{"compound": "4H-SiC", "space_group": "P6_3mc", "system": "beryllium substituting for carbon, charge-state-specific ground-state geometry", "method": "HSE06", "remark": "the same atoms are lower as another defect; the spin is unsure; not checked against measurements", "(0/-) charge transition level above the VBM [eV]": 1.73, "pressure coefficient of the (0/-1) charge transition level with respect to the valence band edge [meV/GPa]": 4, "pressure dependence of the (0/-1) level depth below EC, d(EC − ET)/dP [meV/GPa]": -1, "expt.": "SiC (phase not stated): defect level above the valence band = 0.6 eV (for Be, acceptor, simplified-model analysis, Hall measurements)"}